Calculated properties

| formula | space group | theory | remark | result |
|---|---|---|---|---|
| Sr2ZnAl2 | C2/m | r2SCAN | metallic, and in good metals electrons carry most of the heat | bulk/shear modulus ratio 1.59; speed of sound (longitudinal) 4.34 km s⁻¹; vt 2.54 km s⁻¹; Debye velocity 2.81 km s⁻¹; Debye temperature TD 277 K; κ_min 0.57 W/m·K |
| LaRhPdSn | P-3m1 | r2SCAN | - | first-neighbor distance r(Pd–Sn) 2.73 angstrom; first-neighbor distance r(Rh–Sn) 2.73 angstrom; first-neighbor distance r(La–Rh) 2.95 angstrom |